DFT results

amorphous HfO2 with 6.7 OH per nm², carrying the product of Mo(CO)6 → Mo(CO)5* + CO, reaction Mo(CO)5* + H2 → Mo(CO)4(H2)* + CO, 1.19 nm² cell, gas at 10 Pa
functional: transition-state theory on ωB97M-V//r²SCAN+rVV10
remark: not checked against measurements; one patch of a glass that a learned potential made; the ligand could probably leave far faster unaided
log10 of the net rate per site in s⁻¹, ignoring competing reactions (150 °C): -4.0
log10 of the net rate per site in s⁻¹, ignoring competing reactions (250 °C): -2.0
log10 of the net rate per site in s⁻¹, ignoring competing reactions (350 °C): -0.6
log10 of the net rate per site in s⁻¹, ignoring competing reactions (450 °C): 0.4

bare (100) face of TiN, bis(ethylcyclopentadienyl)ruthenium adsorbed on a full inhibitor layer of iodoethane (bound by EtI → C2H5* + I*; 1.7 per nm²), less one molecule per cell,, slab cell with a surface area of 1.78 nm²
functional: transition-state theory on rev-vdW-DF2//r²SCAN+rVV10
remark: not checked against measurements; with estimated vibrations
Arrhenius activation energy of molecular desorption (250 °C): 1.23 eV
log10 of the rate constant of molecular desorption in s⁻¹ (150 °C): 3.6
log10 of the rate constant of molecular desorption in s⁻¹ (250 °C): 6.4
log10 of the rate constant of molecular desorption in s⁻¹ (350 °C): 8.3

bare a-Al₂O₃, tetrakis(tert-butoxo)hafnium adsorbed, slab cell with a surface area of 1.11 nm²
functional: transition-state theory on rev-vdW-DF2//r²SCAN+rVV10
remark: this method missed its lab check on desorption; crowded by its periodic images; one patch of a glass that a learned potential made
Arrhenius activation energy of molecular desorption (250 °C): 3.23 eV
log10 of the rate constant of molecular desorption in s⁻¹ (150 °C): -15.2
log10 of the rate constant of molecular desorption in s⁻¹ (250 °C): -7.9
log10 of the rate constant of molecular desorption in s⁻¹ (350 °C): -2.9
log10 of the rate constant of molecular desorption in s⁻¹ (450 °C): 0.7

clean ruthenium (0001) surface, reaction Hf(NMe2)4 → C8H23HfN4* + H* (by C-H scission; Hf(NMe2)4 = tetrakis(dimethylamido)hafnium) at a full inhibitor layer of phenol (bound by phenol → C6H5O* + ½ H2; 2.5 per nm²), less one molecule per cell,, 1.57 nm² surface unit cell, gas-phase pressure of 10 Pa
functional: transition-state theory on optB88-vdW//r²SCAN+rVV10
remark: not checked against measurements; an unconfirmed saddle; assumes that the H is carried off; with estimated vibrations
log10 of the net rate per site in s⁻¹, ignoring competing reactions (150 °C): 0.4
log10 of the net rate per site in s⁻¹, ignoring competing reactions (250 °C): -0.9
log10 of the net rate per site in s⁻¹, ignoring competing reactions (350 °C): -1.8